* HfTiZr2S8 (hafnium titanium zirconium sulfide) [C2, monoclinic]: LDA (remark: doubtful: it includes the strain energy of another functional's geometry) energy of mixing from HfZrS4 and TiZrS4 in the C2/c structure 4.565 meV/atom